r²SCAN gives Pb2YSbO6 [C2/m] a mean Bader charge (Pb) of 1.39 e, a mean Bader charge (Y) of 2.25 e, a mean Bader charge (Sb) of 3.07 e and a mean Bader charge (O) of -1.35 e.
r²SCAN predicts that NbFe3 [P63/mmc] has a states at the Fermi level per eV per atom of its element (Nb 4d) of 1.38 and a states at the Fermi level per eV per atom of its element (Fe 3d) of 0.74.